Computed values

HSE06 predicts that a pair made of a gold substitutional and the carbon interstitial in diamond cubic silicon (charge 0, spin 3/2, about Cs symmetry, nucleus: Au with 5 Si at 2.48 to 2.64 Å, part of the defect, 3.57 Å from the atom with the most spin) (remark: transition-metal guests' couplings missed their lab check; a state with opposed spins is lower; the ground state is unsure; the orbital term is left out, and may be large) has an isotropic hyperfine parameter a for ¹⁹⁷Au of -13.9 MHz and a ¹⁹⁷Au anisotropic hyperfine coupling b (A_∥ = a + 2b) of -5.85 MHz.